Computed values

With harmonic transition-state theory on RPBE//rev-vdW-DF2, we obtain for the splitting of surface-bound N2H4 into surface-bound NH2NH and one hydrogen adatom on iridium (211) precovered with methylcyclopentadienyl at an areal density of 1.6 nm⁻² (1.82 nm² cell) a log10 of the forward rate constant in s⁻¹ (200 °C) of 8.1, a log10 of the forward rate constant in s⁻¹ (300 °C) of 9.0, a log10 of the forward rate constant in s⁻¹ (400 °C) of 9.6 and a log10 of the backward rate constant in s⁻¹ (300 °C, per site at unit coverages) of 2.0.